compound; symmetry; system; functional; remark; result; experiment
ZrAlSe; #129; -; PBEsol; -; "intraband plasma frequency ωp (isotropic average) 4.115 eV; ħω_p,ab 4.780 eV; intraband plasma frequency ωp (E ∥ c) 2.259 eV; directionally averaged resistivity–mean free path product 17.90 10⁻¹⁶ Ω m²; ab-plane ρ × λ 14.54 10⁻¹⁶ Ω m²; (ρλ)_c 33.27 10⁻¹⁶ Ω m²"; -
AlB3P3As; Pm; -; r2SCAN; -; "a 5.676 Å; cell parameter along the b axis 3.382 Å; c 5.956 Å; D_calc 3.300 g/cc; average distance from each atom to its closest neighbor 2.037 Å; β (conventional cell) 90.31 deg"; -
ZrPd2Au; #139; pressure: 20 GPa; HSE06; -; "DOS near EF (about ±0.2 eV) 0.253 states/eV per atom; ⟨vF⟩ 7.410 10⁵ m/s"; -
TiCoAg; #107; -; BLYP; -; "DOS near EF (about ±0.2 eV) 0.615 states/eV per atom; ⟨vF⟩ 2.590 10⁵ m/s"; -
nickel metasilicate; #148; uniaxially strained by -2.25% along [0001]; SCAN; -; computed energy gap 2.92 eV; -
Na2Au2SnPbO4; #5; -; SevenNet-l3i5 (machine-learned potential); "doubtful: it relaxed to a cell whose proportions differ from the given one's by over 8%; without LO-TO splitting"; ω_max(Γ) 511 cm⁻¹; -
IrAgZn4Si2; #187; -; PBEsol; -; "D_calc 8.479 g/cc; average distance from each atom to its closest neighbor 2.513 Å; a 4.161 Å; c 8.069 Å; mean bond length between the Ag site and its 11 nearest neighbours 2.678 Å"; -
YIrGa5; #123; -; vdW-DF3-opt2; -; DOS near EF (about ±0.2 eV) 0.282 states/eV per atom; -
Pd6FeCoAg4; #139; -; r2SCAN+rVV10; not the ground state; ΔHf -0.08 eV/atom; -
Al7P5As2; #160; -; GFN1-xTB (tight binding); -; volume per atom 21.5 Å³/atom; -
kawazulite (Bi2Te2Se); -; uniaxially strained by -3% along [1-100]; PBE0; -; computed minimum direct energy gap 1.256 eV; Bi2Te2Se (R-3m): band gap = 0.3 eV (n-type)
RbKAg2Se2; #99; -; r2SCAN; doubtful; static relative permittivity 13.1; -